Computed values

With rVV10, we obtain for a neutral Pb vacancy defect (Vac_Pb) in Pb2HgS2I2 (space group C2/m) (cell size N_atoms = 35) (remark: doubtful) a total spin magnetic moment of the cell of 0.426 Bohr magnetons and a highest spin magnetic moment among all atomic sites of 0.212 Bohr magnetons.
With PET-OMat-S (machine-learned potential), we obtain for the (10-10) VMoSi surface (space group P-62m) (5.7-Å-thick slab) a surface energy γ of 2.41 J/m^2.
Calculations on Ru on a lattice site (Ru_Rh) in face-centered cubic metallic rhodium (1/27 substitution) with HSE06 yield a density of states within about 0.4 eV of the Fermi energy of 0.933 states/eV per atom.
With PET-MAD-S 1.6 (machine-learned potential), we obtain for PdAu2In6 (space group Immm) a formation enthalpy of -0.36 eV/atom.
With r2SCAN, we obtain for Sb substituting for Ru in Ru2Al3 (space group I4/mmm) (1 in 10) a lattice parameter a of 3.126 Å, a length of lattice vector c of 14.34 Å, an avg. dopant–NN distance (14 neighbors) of 2.904 Å and a relative change in mean atomic volume of 3.625 %.
Calculations on a neutral Ni-on-Rh antisite (Ni_Rh) (site 3 of 3) in Rh5Ni2 (space group I4/mmm) (35-site supercell, μ_Rh at the Rh-rich limit) with PBEsol yield a formation energy E_f of 0.07 eV.
Calculations on W2BC2 (space group Imm2) with vdW-DF2 yield a density of states within about 0.4 eV of the Fermi energy of 0.440 states/eV per atom.
Calculations on Fe at the Ti position (Fe_Ti) in TiCu2Al (space group Fm-3m) (1/8 substitution) with AM05 yield a density of states within about 0.4 eV of the Fermi energy of 0.497 states/eV per atom, a spin polarization P close to the Fermi level of -6.90 %, a total spin magnetic moment of the cell of 4.172 Bohr magnetons and a highest spin magnetic moment among all atomic sites of 2.777 Bohr magnetons.
With LDA, we obtain for the (001) PbSn2S2Se surface (space group Cmc21) (8.8-Å-thick slab) an ionization potential of 4.95 eV.
With r2SCAN+D3(BJ), we obtain for an ultrathin sheet of HfSTe (space group Pm) (layer number N = 1) (remark: doubtful: the cells may differ in a second way, such as a distortion that only some of them made, so their differences needn't come from the stated change) a conduction band minimum below the vacuum level of 4.83 eV.
Calculations on La2IrIn8 (space group Cmmm) with r2SCAN yield a lattice parameter a of 6.679 Å, a unit-cell parameter b of 6.706 Å and a length of lattice vector c of 12.40 Å.
With r2SCAN, we obtain for the (100) surface of CaIrCoSi2 (space group I-4m2) (5.9 Å film) a density of states within about 0.2 eV of the Fermi energy of 0.723 states/eV per atom.